Simulation summary

Pt diffusion along the coincidence-site-lattice interface between Cu(111) and Ta-terminated WC-structured TaN(0001), 4:3 supercell match, relative rotation 30°, with the strain (-0.6% and -0.6%) applied to TaN / RPBE (remark: the same calculation in r2SCAN missed its lab check; an idealized interface; may depend on the cell's width) / migration barrier of the pair of substitutional Pt and a vacancy on Cu sites (along [-101]) 0.80 eV / migration barrier of the pair of substitutional Pt and a vacancy on Cu sites (along [1-21]) 0.80 eV